Calculated properties

Within r²SCAN+rVV10, wurtzite-structure GaN containing 25 at.% calcium and 12.5 at.% niobium relative to total cations (zero stress, one Ga30Ca12Nb6N48 special quasirandom structure (SQS), single-domain) is found to have a clamped-ion C33 of 328 GPa.